Simulation summary

According to BEEF-vdW, BaCaCuO₃ (C2/m) (remark: doubtful: it includes the strain energy of another functional's geometry) has a ΔEf of -2.12 eV atom⁻¹.
At the PET-OMat-S (machine-learned potential) level, LaScAl2 (P4/mmm) shows an average volume per atom of 23.2 Å3/atom.
According to RS-DDH, sodium replacing scandium in thortveitite (Sc2Si2O7) (C2/m, No. 12) (1 in every 6 substituted) has a theoretical maximum bandgap in the neighbourhood of the Fermi energy of 5.589 eV, a theoretical HOMO-LUMO energy gap ΔEHL of 1.283 eV, a total spin magnetic moment of the cell of 2 Bohr magnetons and a largest atomic spin magnetic moment of 0.311 Bohr magnetons.
According to DFT-HSE06, H₆PtSr₂(110) surface (Cmce) (d_slab = 10.3 Å) has a theoretical lowest direct bandgap of 2.869 eV.
At the PET-OMat-S (machine-learned potential) level, W_Sc (8-fold site) in Ge₃Sc₅ (P6₃/mcm) (site fraction 1/20) shows a substitution energy E_sub of 1.91 eV.
According to DFT-PBEsol, As₁₁Au₃Ba₆Cu₉Zn (C222) has a density of electronic states g(E) within roughly 0.4 eV on either side of the Fermi level of 0.340 states/eV per atom.
At the DFT-HSE06 level, Pt₃Si (I4/mcm) shows an average volume per atom of 14.6 Å3/atom.
According to PBEsol+DMFT, A15 Nb₃Si has a long-time d-shell moment in the paramagnet (maximum over sites) of 0.144 Bohr magnetons and a largest instantaneous d-shell moment m_inst of 1.728 Bohr magnetons.
According to TPSSh, Ba3In2O5Se (P4/mmm) has a theoretical maximum bandgap in the neighbourhood of the Fermi energy of 1.299 eV and a theoretical HOMO-LUMO energy gap ΔEHL of 1.299 eV.
According to DFT-HSE06, neutral Va_Zr in BaP₂Zr (R-3m) (28-atom simulation cell, with respect to the elemental phases) (remark: doubtful: it includes the strain energy of another functional's geometry) has a formation energy E_f of 8.28 eV.
According to HSE06+D3, Se₆Sn₂Te (C2/m) has a theoretical lowest direct bandgap of 1.508 eV.
According to DFT-HSE06, S_Ni (site 1 of 2) in CaNi₄O₈ (R-3m) (site fraction 1/8) has a total spin magnetic moment of the cell of 5.979 Bohr magnetons and a largest atomic spin magnetic moment of 1.733 Bohr magnetons.
According to BEEF-vdW, BaPt2Ga2 (P4/nmm) has a density of electronic states g(E) within roughly 0.4 eV on either side of the Fermi level of 0.526 states/eV per atom.
At the SevenNet-0 (machine-learned potential) level, HgSTe₃Zn₃(010) surface (Amm2) (d_slab = 17.0 Å) shows a γ_surf of 0.20 J/m^2.
At the DFT-PBEsol level, Al₅Ga₃P₂Sb₆ (Pm) shows a ΔEf of -0.14 eV atom⁻¹.
At the DFT-r2SCAN level, Co₃MoPt₄W (Cm) (remark: doubtful) shows an average volume per atom of 13.9 Å3/atom.
At the DFT-HSE06 level, Ge₁₃Sn (Imm2) shows a density of electronic states g(E) within roughly 0.4 eV on either side of the Fermi level of 0.011 states/eV per atom.
According to DFT-PBEsol, Ti_Mo in MoP₂ (molybdenum diphosphide) (Cmc2₁) (site fraction 1/12) has a substitution energy E_sub of -0.46 eV.
At the DFT-r2SCAN level, the (0001) surface of Nb3W (R-3m) (4.6 Å film) shows a γ_surf of 2.81 J/m^2.
According to DFT-r2SCAN, ordered Si₀.₇₅Ge₀.₂₅C (Cm) has an excess enthalpy over a mechanical mixture of P63mc SiC and P63mc GeC of 10.31 meV/atom.
In experiments on undoped ZnSe (wurtzite, P63mc), the band gap is 2.8 eV. At the r2SCAN+rVV10 level, Cr substituting for Zn in wurtzite ZnSe (P63mc) (1 in 18) shows a theoretical maximum bandgap in the neighbourhood of the Fermi energy of 0.873 eV and a theoretical HOMO-LUMO energy gap ΔEHL of 0.000 eV.
According to rMS-RPBEl, Al₃Zn(110) surface (P4/mmm) (d_slab = 4.0 Å) (remark: doubtful) has a density of electronic states g(E) within roughly 0.2 eV on either side of the Fermi level of 0.396 states/eV per atom.
At the r2SCAN+D3(BJ) level, Rh substituting for Ti in ZrTiSe4 (P2/m) (12.5% Rh) shows a density of electronic states g(E) within roughly 0.4 eV on either side of the Fermi level of 0.173 states/eV per atom.
At the DFT-HSE06 level, a neutral S-on-Br antisite in a sheet of ZrS2Br2 (30-atom cell) (remark: doubtful) shows an electron affinity of 5.56 eV.